| compound | space group | theory | formation energy [eV/atom] |
|---|---|---|---|
| In₄Ir₄Sc | R3̄m | r²SCAN | -0.4 |